DFT results

Mg3Y3CuSi2 (magnesium yttrium copper silicide) (P-62m, No. 189) was studied in LDA, where its density of states within about 0.4 eV of the Fermi level equals 0.394 states/eV per atom.
Within PBEsol, AlB2-type B2Hf is found to have a density of states within about 0.4 eV of the Fermi level of 0.097 states/eV per atom.
FeCo14Ge (iron cobalt germanide) (P4/mmm, No. 123) was studied in OFR2, where its density of states within about 0.4 eV of the Fermi level equals 1.053 states/eV per atom, its spin polarisation near the Fermi level equals -62.79 % and its largest spin moment on one atom equals 2.562 μB.
A neutral nickel antisite on the arsenic site in As2Ni4SbSr (P4/mmm, No. 123) (32-site supercell) was studied in SOGGA, where its density of states within about 0.4 eV of the Fermi level equals 0.788 states/eV per atom.
Within r2SCAN, lithium incorporated on the aluminum sublattice in D0c AlPt3 (substituted fraction x = 1/8) (remark: doubtful: the cell's symmetry or starting geometry may have kept it from a lower structure) is found to have a density of states within about 0.4 eV of the Fermi level of 0.601 states/eV per atom.
PdTe (palladium telluride) (R3m, No. 160) was studied in rMGGAC, where its density of states within about 0.4 eV of the Fermi level equals 0.440 states/eV per atom.
Zinc incorporated on the aluminum sublattice in intermetallic SrTaIr2Al (I-4m2, No. 119) (substituted fraction x = 1/5) was studied in HSE06, where its density of states within about 0.4 eV of the Fermi level equals 0.509 states/eV per atom.
Within PBEsol, S substituting for Cl (site 2 of 2) in Na2AgPbCl6 (R3) (1 in 24) is found to have a density of states within about 0.4 eV of the Fermi level of 0.285 states/eV per atom.
Co5Te6 (cobalt telluride) (R-3, No. 148) was studied in SG4, where its density of states within about 0.4 eV of the Fermi level equals 0.830 states/eV per atom.
Ni2RhAl4 (I4/mmm) was studied in PBEsol, where its density of states within about 0.4 eV of the Fermi level equals 0.807 states/eV per atom.
intermetallic V2W (P6_3/mmc, No. 194) was studied in vdW-DF3-opt2, where its density of states within about 0.4 eV of the Fermi level equals 0.839 states/eV per atom.
Indium incorporated on the aluminum sublattice in Y4AlS3 (yttrium aluminum sulfide) (Cmmm, No. 65) (substituted fraction x = 1/4) was studied in LDA, where its density of states within about 0.4 eV of the Fermi level equals 0.386 states/eV per atom.